First-principles data

| Crystal | Space group | Functional | Remark | Highest phonon wavenumber at q = 0 (without LO–TO splitting) [1/cm] |
|---|---|---|---|---|
| SnSi2Ge3 | I-4m2 | MACE-MPA-0 (machine-learned potential) | without LO-TO splitting | 304 |
| Sc3Ga2N5 | #12 | PBEsol | without LO-TO splitting | 606 |